Simulation summary

Calculations on a silicon-for-gallium substitution (Si_Ga) (site 2 of 3) in Au₃Ba₂Ga₄Ge (C222) (substitution level 1/12) with r2SCAN meta-GGA yield a density of states within about 0.4 eV of the Fermi energy of 0.444 states/eV per atom.
With HSE06+D3(BJ), we obtain for a gallium-for-tantalum substitution (Ga_Ta) (site 1 of 3) in 4H(a)-Se₂Ta (with 25% gallium) a density of states within about 0.4 eV of the Fermi energy of 0.526 states/eV per atom.
With r2SCAN meta-GGA, we obtain for Sc substituting for W in WP2 (C2/m) (25% Sc) (remark: doubtful: the average over energy may be far from the value at the Fermi level itself, and can even change the other way) a density of states within about 0.4 eV of the Fermi energy of 0.273 states/eV per atom.
With AM05, we obtain for a hafnium-for-titanium substitution (Hf_Ti) in Al₉NbTi₂ (I4/mmm) (substitution level 1/8) a density of states within about 0.4 eV of the Fermi energy of 0.346 states/eV per atom.
Calculations on a silicon-for-aluminum substitution (Si_Al) (site 3 of 4) in Al₇Rh₂Ru₅ (P2/m) (substitution level 1/14) with DFT (PBEsol) yield a density of states within about 0.4 eV of the Fermi energy of 0.559 states/eV per atom.
With r2SCAN+SOC, we obtain for a gold-for-platinum substitution (Au_Pt) in Ba₄Pd₂Pt (I-42d) (substitution level 1/4) a density of states within about 0.4 eV of the Fermi energy of 0.552 states/eV per atom.
Calculations on Sn substituting for Au in TiAu4 (C2/m) (1 in 24) with DFT (PBEsol) yield a density of states within about 0.4 eV of the Fermi energy of 0.722 states/eV per atom.
With DFT-LDA, we obtain for Au₃Cu (C2/m) a density of states within about 0.4 eV of the Fermi energy of 0.257 states/eV per atom.
With DFT (PBEsol), we obtain for Zr substituting for La in La2Zn3Al6 (P31m) (1 in 6) a density of states within about 0.4 eV of the Fermi energy of 0.284 states/eV per atom.
With DFT (PBEsol), we obtain for Al₂BaSn₆Sr₃Zn₈ (Fmm2) (remark: doubtful) a density of states within about 0.4 eV of the Fermi energy of 0.237 states/eV per atom.
Calculations on FeIr4Co3 (C2/m) with r2SCAN+rVV10 yield a density of states within about 0.4 eV of the Fermi energy of 1.161 states/eV per atom, a near-EF spin polarization of -9.12 % and a highest spin moment of any atom of 3.181 μ_B.
Calculations on ε-Al₈Fe₅ with r2SCAN+rVV10 yield a density of states within about 0.4 eV of the Fermi energy of 0.349 states/eV per atom, a near-EF spin polarization of -35.44 % and a highest spin moment of any atom of 2.186 μ_B.
With DFT (PBEsol), we obtain for a molybdenum-for-hafnium substitution (Mo_Hf) (4-fold site) in C₅Hf₂Ti₆ (Cm) (substitution level 1/4) a density of states within about 0.4 eV of the Fermi energy of 0.464 states/eV per atom.
Calculations on Pb substituting for Al in AlBiS2 (C2/m) (1 in 8) with OFR2 (remark: doubtful) yield a density of states within about 0.4 eV of the Fermi energy of 0.165 states/eV per atom.
Calculations on a lead-for-indium substitution (Pb_In) in Hf₃InZr₃ (P6₃/m) (substitution level 1/4) with rev-vdW-DF2 yield a density of states within about 0.4 eV of the Fermi energy of 1.046 states/eV per atom.
With TPSS, we obtain for AlNbTiW (F-43m) a density of states within about 0.4 eV of the Fermi energy of 0.617 states/eV per atom.
Calculations on the neutral vanadium self-interstitial in C₃Ta₄V₂ (P3m1) (simulation box of 36 atoms) with DFT (PBEsol) yield a density of states within about 0.4 eV of the Fermi energy of 0.465 states/eV per atom.
With DFT-LDA, we obtain for BiGeTe₃ (P-1) a density of states within about 0.4 eV of the Fermi energy of 0.572 states/eV per atom.
Calculations on an indium-for-magnesium substitution (In_Mg) (4-fold site) in Mg₉Si₅ (P6₃/m) (substitution level 1/18) with r2SCAN+SOC yield a density of states within about 0.4 eV of the Fermi energy of 0.208 states/eV per atom.
Calculations on the neutral germanium self-interstitial (Geᵢ) in Co₂GeLa₂Si (P4mm) (simulation box of 24 atoms) with DFT (PBEsol) yield a density of states within about 0.4 eV of the Fermi energy of 0.770 states/eV per atom, a near-EF spin polarization of 3.60 %, a net spin magnetization integrated over the cell of 2.417 μ_B and a highest spin moment of any atom of 0.555 μ_B.
Calculations on a scandium-for-hafnium substitution (Sc_Hf) (3-fold site) in C₃Cr₂Hf₂ (R3m) (with 25% scandium) with r2SCAN meta-GGA yield a density of states within about 0.4 eV of the Fermi energy of 0.283 states/eV per atom, a near-EF spin polarization of 24.44 %, a net spin magnetization integrated over the cell of 8.973 μ_B and a highest spin moment of any atom of 2.411 μ_B.
With HSE06 hybrid DFT, we obtain for In₂Pd (C2/m) a density of states within about 0.4 eV of the Fermi energy of 0.315 states/eV per atom.
With DFT (PBEsol), we obtain for GePt₂Sn (Pmmn) a density of states within about 0.4 eV of the Fermi energy of 0.390 states/eV per atom.
Calculations on a neutral O interstitial in ZrTa3C4 (R-3m) (32-atom cell) with DFT-LDA yield a density of states within about 0.4 eV of the Fermi energy of 0.290 states/eV per atom.